DFT results

Within r2SCAN+U, TlMn3(CO3)4 (R32) is found to have a thallium site moment of -0.20 Bohr magnetons and a manganese site moment of 4.20 Bohr magnetons.
B2 ZrCo (Pm-3m) was studied in r2SCAN, where its zirconium site moment equals -0.22 Bohr magnetons and its cobalt site moment equals 1.50 Bohr magnetons.